First-principles data

1. anatase titanium dioxide, titanium monovacancy, total magnetization (μB): 2 for q = 0, 1 for q = -1, metastable minimum for q = -1: r²SCAN (remark: one charge is never the lowest (negative U)) mass-weighted atomic displacement between the relaxed 0 and -1 charge states 3.54 amu^½ Å, maximum atomic displacement between charge states 0 and -1 0.45 Å